DFT results

Compound & Space group & System & Method & Remark & E_form [eV atom⁻¹] \\
\hline
Ba3TaTi2O9 & #123 & - & GGA-PBEsol & doubtful: it includes the strain energy of another functional's geometry & -3.2 \\
ordered MoS0.5Se1.5 & #164 & P-3m1 ordering, 5% unlike pairs & GGA-PBE & doubtful: it includes the strain energy of another functional's geometry & -0.7 \\
ordered PdNiGe0.5Si0.5 & #187 & - & GGA-PBE & - & -0.4 \\
CaPb2Ti3O9 & #99 & - & GGA-PBEsol & - & -2.7 \\